DFT results

Within r2SCAN+U, Mn3Cr2V(PO4)6 in P1 is found to have an elastic modulus c24 of 0.9 GPa, an elastic modulus c25 of -19.6 GPa, an elastic modulus c26 of -13.2 GPa, an elastic modulus c34 of -10.3 GPa, an elastic modulus c35 of -17.3 GPa and an elastic modulus c36 of -12.3 GPa.